First-principles data

compound  system  theory  remark  log10 of the net rate per site in s⁻¹, ignoring competing reactions (150 °C)  log10 of the net rate per site in s⁻¹, ignoring competing reactions (250 °C)  log10 of the net rate per site in s⁻¹, ignoring competing reactions (350 °C)  log10 of the net rate per site in s⁻¹, ignoring competing reactions (450 °C)
amorphous SiO2 surface with an OH density of 4.1 nm⁻²  reaction O-H* + SiH(NMe2)3 → O-Si(NMe2)3* + H2 (SiH(NMe2)3 = tris(dimethylamino)silane), A = 1.45 nm², P = 10 Pa  transition-state theory on ωB97M-V//r²SCAN+rVV10  r2SCAN+rVV10 missed its lab check on sticking probabilities; one patch of a glass that a learned potential made; the slab has a lower form; with estimated vibrations  -8.8  -7.8  -7.1  -6.6